First-principles data

| formula | symmetry | theory | result |
|---|---|---|---|
| Ta4V2Au3C3 | C2/c | r²SCAN | resistivity times mean free path along worst axis 18.8 ×10⁻¹⁶ Ω m² |
| La2IrCu | P4/mmm | r²SCAN | resistivity times mean free path along worst axis 16.6 ×10⁻¹⁶ Ω m² |
| Cr2FeZnN | P4/mmm | r²SCAN | resistivity times mean free path along worst axis 261 ×10⁻¹⁶ Ω m² |
| La3In2Ga4 | C2/m | r²SCAN | resistivity times mean free path along worst axis 31.1 ×10⁻¹⁶ Ω m² |
| BaFeGe2 | C2/m | r²SCAN | resistivity times mean free path along worst axis 65.8 ×10⁻¹⁶ Ω m² |
| Ba5Pd2 | C2/c | r²SCAN | resistivity times mean free path along worst axis 78.2 ×10⁻¹⁶ Ω m² |
| HfNi3Pt4 | I4/mmm | r²SCAN | resistivity times mean free path along worst axis 20.3 ×10⁻¹⁶ Ω m²; spin polarisation of current 13 % |
| KBaAu2H6 | C2/c | r²SCAN | resistivity times mean free path along worst axis 83.5 ×10⁻¹⁶ Ω m² |
| Mg14ZnSn | Amm2 | r²SCAN | resistivity times mean free path along worst axis 14.7 ×10⁻¹⁶ Ω m² |
| TiPt2Zn | Pmmn | r²SCAN | resistivity times mean free path along worst axis 28.0 ×10⁻¹⁶ Ω m² |
| Ag5Zn2Ga5 | C2/m | r²SCAN | resistivity times mean free path along worst axis 19.7 ×10⁻¹⁶ Ω m² |
| ReCoB | Pnma | r²SCAN | resistivity times mean free path along worst axis 23.6 ×10⁻¹⁶ Ω m² |